{"formula": "cubic Cr₆PdRh", "sg": "Pm3̄, cubic", "xc": "r²SCAN", "density of states within about 0.4 eV of the Fermi energy [states/eV per atom]": 1.251}
{"formula": "chalcopyrite AgAlS2", "sg": "I-42d", "xc": "PBEsol", "C44 [GPa]": 25.11, "ν_H": 0.372, "v_L (polycrystal) [km s⁻¹]": 5.077, "speed of sound (shear waves, polycrystal) [km s⁻¹]": 2.291, "θ_D from the mean sound velocity [K]": 280.0}
{"formula": "rhombohedral copper(I) hexafluoroantimonate (CuSbF₆)", "sg": "R3̄, rhombohedral", "xc": "EV93", "density of states within about 0.4 eV of the Fermi energy [states/eV per atom]": 0.488, "maximum local spin moment [μ_B]": 0.074}
{"formula": "orthorhombic TiPtSi₂ (010) surface", "sg": "Pmn2₁, orthorhombic", "case": "5.6 Å film", "xc": "HSE06", "density of states within about 0.2 eV of the Fermi energy [states/eV per atom]": 0.509}
{"formula": "rhombohedral magnesium nitride (Mg₃N₂)", "sg": "R3̄c, rhombohedral", "case": "(112̄0) surface, 8.1 Å film", "xc": "HSE06", "ionisation energy [eV]": 3.3}
{"formula": "hexagonal Pt₂SnSi₂", "sg": "P6₃/mmc, hexagonal", "case": "As(Sn), 1 in 8", "xc": "MACE-MPA-0 (machine-learned potential)", "substitution energy [eV]": 0.5}
{"formula": "tetragonal Na₂CdGeO₄", "sg": "I4̄, tetragonal", "case": "V(Ge)⁰, 40-atom cell, from the pure elements", "xc": "r²SCAN", "E_f [eV]": 11.5}
{"formula": "rhombohedral V₂GaC (112̄0) surface", "sg": "R3̄m, rhombohedral", "case": "8.7 Å film", "xc": "r²SCAN", "surface energy per unit area [J/m2]": 2.6}
{"formula": "monoclinic Ba₄GeTeI₂", "sg": "P2/m, monoclinic", "case": "V(Ba)⁰ (next to 2 Ge, 3 I and 1 Te), 32-atom cell", "xc": "HISS", "calculated maximum bandgap in the neighbourhood of the Fermi energy [eV]": 0.625, "calculated energy separation between the highest filled and lowest empty states [eV]": 0.625, "total spin moment per cell [μ_B]": 2, "maximum local spin moment [μ_B]": 0.478}
{"formula": "orthorhombic LaRh₂Si₂", "sg": "Fmmm, orthorhombic", "xc": "PBEsol+U", "atomic volume [Å3/atom]": 17}
{"formula": "Fr2BeSe2", "sg": "Ibam", "case": "Cu substituting for Be, 1 in 6", "xc": "r²SCAN", "a-axis length [Å]": 7.553, "b-axis lattice constant [Å]": 14.59, "unit-cell parameter c [Å]": 6.413, "⟨d_NN⟩ (dopant site, 4-fold coordination) [Å]": 2.460, "volume change per atom [%]": 1.056}
{"formula": "rhombohedral K₄BeAs₂", "sg": "R3̄m, rhombohedral", "case": "V(K)⁰ (4-fold site), 49-atom cell, from the pure elements", "xc": "r2SCAN+D3(BJ)", "remark": "doubtful: it includes the strain energy of another functional's geometry", "E_f [eV]": 2.0}
{"formula": "Cs2TlMnCl6", "sg": "Fm-3m", "case": "(110) surface, 7.5 Å film", "xc": "PBEsol", "magnetic moment [μ_B/atom]": 0.4}
{"formula": "trigonal Ca₂MgO₃", "sg": "P3̄m1, trigonal", "case": "As(O) (next to 3 Ca and 3 Mg), 1 in 12", "xc": "HSE06", "a-axis length [Å]": 3.403, "unit-cell parameter c [Å]": 8.074, "⟨d_NN⟩ (dopant site, 6-fold coordination) [Å]": 2.579, "volume change per atom [%]": 10.18}
{"formula": "monoclinic Y₈Zn₂In (110) surface", "sg": "C2/m, monoclinic", "case": "14.4 Å film", "xc": "optPBE-vdW", "density of states within about 0.2 eV of the Fermi energy [states/eV per atom]": 1.189}
{"formula": "tetragonal LaPdGe₂Si", "sg": "I4mm, tetragonal", "xc": "r2SCAN+D3(BJ)-ATM", "formation energy [eV/atom]": -0.7}